crystal  symmetry  case  method  result
PrAl2Si2  P-3m1  (10-13) surface  r²SCAN  work function 4.18 eV
K4ThO4  P-1, No. 2  temperature: 300  r²SCAN  lattice thermal conductivity along c at 300 K by the Boltzmann equation in r2SCAN 1.07 W/(m K)